DFT results

gaseous Ir(MeCp)(cod), cod: 1,5-cyclooctadiene by ωB97M-V//PBE0-D3(BJ) -> ground-state multiplicity 1
gaseous IrBr2 by ωB97M-V//PBE0-D3(BJ) (remark: spin-orbit coupling is treated only roughly) -> ground-state multiplicity 4
gaseous RuHCl3, name: trichlorohydridoruthenium by ωB97M-V//ωB97X-D3(BJ) (remark: a ground state's spin is unsure) -> ground-state spin multiplicity (2S + 1) 1
gaseous RuOBr⁺, cation of: bromooxoruthenium by ωB97M-V//ωB97X-D3(BJ) (remark: a ground state's spin is unsure) -> ground-state spin multiplicity (2S + 1) 1
gaseous AsCl2 by ωB97M-V//PBE0-D3(BJ) -> ground-state multiplicity 2
gaseous [Mo(OEt)4]2 by ωB97M-V//PBE0-D3(BJ) (remark: a ground state's spin is unsure) -> ground-state multiplicity 5
gaseous TaF by ωB97M-V//PBE0-D3(BJ) (remark: spin-orbit coupling is treated only roughly) -> ground-state multiplicity 3
gaseous WF(NH2)⁻, anion of: amidofluorotungsten by ωB97M-V//ωB97X-D3(BJ) -> ground-state spin multiplicity (2S + 1) 4
gaseous InClI⁺, cation of: chloroiodoindium by ωB97M-V//ωB97X-D3(BJ) -> ground-state spin multiplicity (2S + 1) 1
gaseous ReO2(NMe2)⁻, anion of: (dimethylamido)dioxorhenium by ωB97M-V//ωB97X-D3(BJ) -> ground-state spin multiplicity (2S + 1) 2
gaseous IrCp(SMe2), name: (cyclopentadienyl)(dimethyl sulfide)iridium by ωB97M-V//ωB97X-D3(BJ) (remark: a ground state's spin is unsure) -> ground-state spin multiplicity (2S + 1) 1
gaseous TiCl(OH)2⁺, cation of: chlorodihydroxotitanium by ωB97M-V//ωB97X-D3(BJ) -> ground-state spin multiplicity (2S + 1) 1
gaseous Zn(OSiH3)⁺, cation of: (siloxo)zinc by ωB97M-V//ωB97X-D3(BJ) (remark: the ion is at best metastable) -> ground-state spin multiplicity (2S + 1) 1
gaseous Nb(NMe2)⁺, cation of: (dimethylamido)niobium by ωB97M-V//ωB97X-D3(BJ) -> ground-state spin multiplicity (2S + 1) 4
gaseous SnI2 by ωB97M-V//PBE0-D3(BJ) -> ground-state multiplicity 1
gaseous Si2H3⁻, anion of: disilenyl radical by ωB97M-V//ωB97X-D3(BJ) -> ground-state spin multiplicity (2S + 1) 1